First-principles data

| Compound | Space group | Method | Density [g/cm³] | Mean distance to the nearest neighbour [Å] | Lattice constant a [Å] | Lattice constant c [Å] | Mean distance from the C site to its 4 nearest neighbours [Å] |
|---|---|---|---|---|---|---|---|
| C$_7$Ge$_4$Si | P3m1 | r2SCAN meta-GGA | 4.934 | 1.811 | 2.970 | 17.75 | 1.826 |